Calculations on a C dopant on an Al site (C_Al) in wurtzite AlN (Q = -2, S = 1/2, point group ~Cs) with PBEsol on HSE06 geometries (remark: this charge is never the stable one) yield a total spin population on the Al atoms of 0.12 electrons, a total spin population on the C atoms of 0.64 electrons and a total spin population on the N atoms of 0.25 electrons.